* GaN, Mn–vacancy complex (MnGa–VN), charge -1, spin 2, about C1 symmetry, nucleus: Mn with 3 N at 2.10 to 2.14 Å, part of the defect and with the most spin: DD-PBE0 on HSE06 geometries (remark: not checked against measurements; may be spin-contaminated) e²Qq/h (⁵⁵Mn) -34.0 MHz